Simulation summary

## NH3 adsorbed on Rh(111) precovered with 7.0 Cl per nm², 1.01 nm² cell
r²SCAN+rVV10//rev-vdW-DF2 results
remark: the same calculation in rev-vdW-DF2 missed its lab check on clean surfaces; the slab's lower magnetic state isn't used
binding energy to the surface (negative if bound): -1.25 eV
change in adsorption energy relative to the clean surface (positive = weaker binding): 0.01 eV

## LiMg$_2$Ga (space group Fm$\bar{3}$m, cubic), cell and coordinates from the r²SCAN meta-GGA
r²SCAN with spin–orbit coupling + Boltzmann transport with a constant relaxation time results
remark: the same calculation in r2SCAN missed its lab check on Hall coefficients for a constant mean free path
ordinary Hall coefficient R$_0$ in the weak-field limit at 295 K (negative for electron-like carriers): 7.43 ×10⁻¹⁰ m³/C

## gaseous SiHClBrI⁺, doublet, cation of: bromochloroiodosilane
ωB97X-D3(BJ) results
Hirshfeld atomic spin population of hydrogen: 0.00
Hirshfeld atomic spin population of chlorine: 0.00
Hirshfeld atomic spin population of bromine: 0.30
Hirshfeld atomic spin population of iodine: 0.69

## β-Si$_3$N$_4$, H$_\text{i}$, most stable geometry for each charge state
HSE06 hybrid DFT results
remark: not checked against measurements
lowest principal value of the elastic dipole tensor for q = +1, E$_F$ = E$_{VBM}$ (positive = expansive): 1.6 eV
elastic dipole tensor, middle principal component, q = +1, E$_F$ at VBM, positive if the defect expands the lattice: 4.0 eV
maximum principal elastic dipole, charge +1, E$_F$ − E$_{VBM}$ = 0 (positive for expansion): 4.0 eV

## β-ZrF4(100), ligand transfer F* + AlCl2(CH3) → Cl* + AlFCl(CH3), which hands Cl to a top Zr atom (originally bonded to 6 F), 1.54 nm² cell
r²SCAN+rVV10 results
zero-point energy correction to the activation barrier, relative to the adsorbed state: -0.01 eV
zero-point vibrational energy correction to the TS energy, with separated reactants as the zero of energy: 0.06 eV
zero-point energy correction to the pre-reaction adsorption energy: 0.07 eV
zero-point vibrational energy correction to the overall reaction energy, separated reactants to separated products: 0.00 eV

## (Ca, V)-codoped w-AlN with Ca on 33.3% and V on 16.7% of cation sites, zero stress, one Al$_{24}$Ca$_{16}$V$_8$N$_{48}$ special quasirandom structure (SQS), single-domain
DFT (PBEsol) results
remark: the same calculation in r2SCAN+rVV10 missed its lab check
d33 piezoelectric coefficient: 11.9 pm/V
d31 piezoelectric coefficient: -7.4 pm/V
d15 piezoelectric coefficient: -11.7 pm/V
thin-film piezoelectric coefficient d33,f along c, substrate-clamped: 4.78 pm/V

## amorphous HfO$_2$ film surface with an areal OH density of 6.7/nm², MoO2Cl2 adsorbed on a full inhibitor layer of butanethiol (bound by BuSH + OH* → C4H9S* + H2O; 3.3 per nm²), less one molecule per cell,, slab cell with a surface area of 1.19 nm²
ωB97M-V//r²SCAN+rVV10 results
remark: not checked against measurements; one patch of a glass that a learned potential made
molecular adsorption energy (negative if bound): -1.25 eV

## α-cristobalite SiO2(101) with 4.9 single silanols per nm², N atom (in C8H14HfNO; bonded to 2 C and Hf) of the adsorbed product of the step O-Hf(C5H5)(NMe2)2* + MeOH → O-Hf(C5H5)(NMe2)(OMe)* + HNMe2 (earlier: HfCp(NMe2)3 binds at O-H and loses NMe2 as HNMe2), coverage 0.61 per nm²
PBEsol ΔSCF on r²SCAN+rVV10 geometries results
remark: not checked against measurements; the product may have lower forms
binding-energy shift of the N 1s photoelectron line from that of N with 2 C and one Hf as bonded neighbours in the gaseous HfCp(NMe2)3 precursor: 0.18 eV

## bare GaN(10-10), etch step CH3Cl(g) → CH3 (on 1 N) + Cl (on 1 Ga) (CH3Cl breaking its C-Cl bond), 0.99 nm² cell
r²SCAN+rVV10 results
remark: charges from the smooth valence density
summed Bader partial charge of the atoms supplied by the gas (transition state): -0.13 e
total QTAIM charge of the gas-derived atoms with the reaction products adsorbed: -0.27 e

## SiI$_2$ adsorbed on the NiSi (010) facet terminated by nickel and silicon (b axis shortest, c axis longest)
RPBE//rev-vdW-DF2 results
remark: the same calculation in rev-vdW-DF2 missed its lab check on binding energies
harmonic free energy of adsorption at 10 Pa and 200 °C: -0.69 eV
harmonic free energy of adsorption at 10 Pa and 300 °C: -0.42 eV
harmonic free energy of adsorption at 10 Pa and 400 °C: -0.15 eV

## Ru in place of one Co atom 4.1 Å below the Al/Co-terminated CoAl(110) surface
RPBE on rescaled rev-vdW-DF2 geometries results
remark: the same calculation in rev-vdW-DF2 missed its lab check on pure metals
Ru_Co defect formation energy (μ_Ru from solid Ru, μ_Co from ferromagnetic bulk Co): -0.17 eV

## hydroxylated m-ZrO$_2$($\bar{1}$11) at a bridging OH coverage of 4.5 nm⁻², N atom (bonded to 2 C and Si, and to Zr of the surface; one of 2 alike) of intact adsorbed SiMe2(NMe2)2, adsorption density 0.75 nm⁻²
r²SCAN on r²SCAN+rVV10 geometries results
remark: a bond of the surface opens
net Bader charge of the nitrogen atom in the ground state: -1.49 e
QTAIM charge of N in the presence of the core hole, including the hole's charge: -1.30 e
change in adsorbate Bader electron population from the ground state to the core-hole state (overestimates electron transfer): 0.14
CLS_max − CLS_min for N 1s over like atoms (initial state): 0.10 eV